formula	space group	system	theory	remark	surface energy per unit area [J/m2]
HgZn₃O₄	Pmn2₁	(210) face	DFT-r2SCAN	-	0.9
LuPtAs	P-6m2	(10-12) surface	DFT-r2SCAN	-	1.2
MgAs₂O₆	C2/c	(100) face	DFT-r2SCAN	-	0.7
InGa₃Te₄	P3m1	(101̄7) face	r2SCAN+rVV10	may be polar	0.6